DFT results

Crystal & System & Method & Remark & Result \\
\hline
α-cristobalite SiO2(101) with 4.9 single silanols per nm² & surface O atom (bonded to Si, and to Al of the adsorbate; 0.3 Å below the adsorbate-free surface's top heavy atom) beside the adsorbed product of the step O-AlEt2* + O3 → O-AlEt(CH2CH2-OOOH)* (earlier: AlEt3 monomer binds at O-H and loses Et as C2H6), coverage 0.61 per nm² & r²SCAN on r²SCAN+rVV10 geometries & the product may have lower forms & ground-state QTAIM charge of O -1.63 e; net Bader charge of the core-ionized oxygen atom, core-hole charge included -0.90 e \\
hydroxylated monoclinic HfO2(-111), with 2.3 terminal OH and 2.3 bridging OH per nm² & Ga atom (in C2H6GaO; bonded to O and C, and to 2 O of the surface) of the adsorbed product of the step O-GaEt2* + H2O → O-GaEt(OH)* + C2H6 (earlier: GaEt3 binds at O-H and loses Et as C2H6), coverage 0.76 per nm² & HSE06 ΔSCF on r²SCAN+rVV10 geometries & its lab check passed, but had no case like this; its calibration, in a metal, may not carry over; the product may have lower forms & Ga 2p3/2 core-level binding energy (CLBE, from the surface's pre-adsorption vacuum level, aligned to one measured peak) 1122.78 eV \\